## t-phase HfO$_{2}$ (space group P42/nmc) with 12.5 cation% Sc and 6.25 cation% W, σ = 0, single SQS configuration, Hf$_{26}$Sc$_{4}$W$_{2}$O$_{64}$
r²SCAN+rVV10 results
remark: the tetragonal cell is distorted, and is tetragonal only on average; the atoms moved further after the cell was relaxed, which leaves some stress
effective coordination number of O: 3.2
mean bond length of O: 2.110 Å